crystal, theory, remark, reaction enthalpy at 298 K [kJ/mol], reaction entropy at 298 K and 1 bar [J/(mol K)]
gas-phase reaction Zr(N(CH3)2)4 → ZrH(N(CH3)2)3 + CH3NCH2, PBE0-D3(BJ), not checked against measurements, 198.3, 150